{"compound": "Cs3BiTe3", "space_group": "P213", "method": "HSE06 hybrid DFT", "calculated minimum direct band gap [eV]": 2.22}
{"compound": "Ba2PaVO6 (barium protactinium vanadium oxide)", "space_group": "Fm-3m, #225", "method": "HSE06 hybrid DFT", "calculated minimum direct band gap [eV]": 2.64, "volumetric mass density [g cm⁻³]": 7.34, "ΔE vs. competing phases [meV per atom]": -34}
{"compound": "Ag1 K1 N1 O4 Rb1", "space_group": "P2, #3", "method": "HSE06 hybrid DFT", "calculated minimum direct band gap [eV]": 2.28}
{"compound": "lithium aluminum hydride", "space_group": "P21212, #18", "method": "HSE06 hybrid DFT", "calculated minimum direct band gap [eV]": 4.74}